DFT results

| formula | symmetry | system | functional | remark | vacuum work function [eV] | measured |
|---|---|---|---|---|---|---|
| rhombohedral Bi | R-3m | (11-20) surface, 13.6 Å film | optB86b-vdW | - | 4.15 | Bi (α-As type, R-3m): work function = 4.3 eV |
| Pd | Fm-3m | (001) surface, 3.9 Å film | WC | - | 5.04 | Pd (Fm-3m): work function = 4.99 eV (Richardson value, thermionic emission) |
| C3NbTaV | Imm2, No. 44 | (010) surface, 8.7 Å film | DFT (LDA) | - | 3.99 | - |
| Ba2IrO4 | I4/mmm, No. 139 | (001) surface, 19.6 Å film | DFT (LDA) | - | 2.26 | - |
| Ge2PbSi | Cm, No. 8 | (010) surface, 6.3 Å film | DFT (LDA) | - | 4.35 | - |
| Ag2CuSn | P2_1/m, No. 11 | (010) surface, 9.3 Å film | DFT-PBE | - | 4.48 | - |
| WSi2 (tungsten disilicide) | - | (0001) film, about 9 Å thick, with Sn for the outermost Si | DFT-PBEsol | - | 3.82 | - |
| HfTi4N5 | Immm | (001) surface, 7.6 Å film | DFT-PBEsol | - | 3.10 | - |
| ThSb2 (thorium diantimonide) | P4/nmm, No. 129 | (100) surface, 8.7 Å film | DFT-r2SCAN | - | 4.92 | - |
| layered lithium cobalt oxide | R-3m, No. 166 | (11-20) surface, 8.5 Å film | DFT-PBE | - | 4.40 | LiCoO2 (R-3m): work function = 4.36 eV (p-type) |
| MgTiAgTl | F-43m | (110) surface, 7.2 Å film | DFT-r2SCAN | - | 4.20 | - |
| Al4CuRu | P4/nmm, No. 129 | (100) surface, 10.3 Å film | WC | - | 4.25 | - |
| CuAl3 | C2/m | (010) surface, 6.9 Å film | DFT-PBEsol | - | 4.23 | - |
| CoFe | P-6m2, No. 187 | (11-20) surface, 3.7 Å film | DFT-PBE | not the ground state | 4.14 | - |
| MoS4Sn | Pmmn, No. 59 | sheet, 2 layers | r²SCAN+rVV10 | - | 6.10 | - |
| IrPd | R-3m, No. 166 | (10-11) surface, 4.7 Å film | DFT-PBEsol | - | 5.31 | - |